Calculated properties

Compound, Theory, Remark, Result
the reaction SiCl3N(C(CH3)(NCH(CH3)2))(CH(CH3)2)* → SiCl2N(C(CH3)(NCH(CH3)2))(CH(CH3)2)* + Cl* on Ni/Si-terminated NiSi(010) (axes b < a < c), rev-vdW-DF2, -, "breaking Si-Cl bond distance at the TS 2.22 Å; ν‡ (magnitude of the imaginary frequency, fixed slab) 43 cm⁻¹; net charge on the adsorbate at the saddle point (Bader partitioning) -1.61 e; zero-point energy contribution to the forward activation barrier -0.02 eV"
ReCl4 + CH3Cl abstraction channel of the gas-phase ReCl5 + CH3 reaction, PBE0-D3(BJ)//ωB97X-D3(BJ), the same calculation in ωB97M-V missed its lab check on transition metals' reaction enthalpies; strong spin-orbit coupling is left out, heat of reaction ΔH at 298 K -85.8 kJ mol⁻¹